1. stannite Cu2CdSiTe4 (space group I-42m), Bi substituting for Cu, 1 in 8: PBEsol calculated maximum bandgap in the neighbourhood of the Fermi energy 0.202 eV, calculated ε(lowest unoccupied) − ε(highest occupied) 0.000 eV
2. RhLiRb$_2$Br$_6$ (space group P$\bar{3}$m1, #164), (11$\bar{2}$0) surface, 14.5-Å-thick slab: HSE06 calculated band gap 2.9 eV
3. Ni$_4$TiHf$_3$Si$_4$ (space group P$\bar{4}$3m, #215): MACE-MPA-0 (machine-learned potential) transverse sound velocity v$_t$ of the polycrystalline aggregate 3.039 km s⁻¹, Debye temperature (elastic) 404.2 K
4. Al$_2$Zr$_2$Si$_2$C$_5$ (space group R$\bar{3}$m, #166), neutral antisite aluminum on the zirconium sublattice, 33 atoms per supercell, pure elements as reference: PBEsol ΔE$_f$ 2.6 eV
5. Co$_8$Ir (space group I4/mmm, #139), (001) surface, 3.5-Å-thick slab: r2SCAN total magnetic moment per atom 1.9 μ_B/atom
6. MoFe4 (space group I4/m): EAM (force field) volume per atom 12 Å^3/atom
7. Ag$_4$Zr (space group Immm, #71): r2SCAN volume per atom 18 Å^3/atom
8. TiInAgS$_3$ (space group Cmcm, #63), (010) surface, 22.7-Å-thick slab: LDA (remark: doubtful: it includes the strain energy of another functional's geometry) surface energy 0.5 J/m²